crystal & space group & theory & result \\
\hline
strontium orthostannate & Cmce, orthorhombic & r²SCAN & net magnetic moment μ 0.00 μ_B/atom \\
Hg-In compound Hg7In & Fm-3m, cubic & r²SCAN & shear modulus G 4 GPa; Young's modulus 11 GPa \\